According to DFT (PBEsol), In2HfBr6 [C2/m] has an ε∞ (isotropic average) of 5.143 and a mean long-wavelength refractive index of 2.268.
According to DFT (PBEsol), tetragonal Sr2RuAuSi2 [P-4m2, no. 115] has a heat of formation of -0.48 eV per atom.
At the SevenNet-0 (machine-learned potential) level, D03-ordered Fe3Al ((001)-plane biaxial strain: +1%) shows an E(ε) − E(0) of 0.763 meV/atom and an average in-plane normal stress (+ tensile, − compressive) of 1.060 GPa.
According to DFT (PBEsol), rhombohedral MgPb3SnS5 [R3m, no. 160] (-3.6% uniaxial strain parallel to [0001]) has a softest optical mode frequency at q = 0 (negative if unstable) of 37.37 cm⁻¹.
According to DFT (PBEsol), HfPbO4 [I41md] has a cell volume per atom of 13.3 Å³ per atom.
According to HSE06 hybrid DFT, cubic VIrSb [F-43m, no. 216] (under 2.5 GPa) has a magnetic moment of 0.33 μB/atom.
At the HSE06 hybrid DFT level, orthorhombic HfTaNi4Si4 [Cmmm, no. 65] (under 15 GPa) shows a softest optical mode frequency at q = 0 (negative if unstable) of 112.0 cm⁻¹.
At the DFT (PBEsol) level, Ba2SSe [R-3m] (-2.4% uniaxial strain along [0001]) shows an E(ε) − E(0) of 2.707 meV/atom and a uniaxial stress σ (positive in tension) of -1.017 GPa.